First-principles data

We ran hybrid DFT (HSE06) on SrAl2Te4 in P4/nbm, tetragonal (-1% (110) biaxial strain) and found that its calculated band gap Eg is 2.1 eV.
When Fr2KBr3 in P-3m1, trigonal is calculated with r2SCAN+D3(BJ), the calculated band gap Eg is 4.5 eV.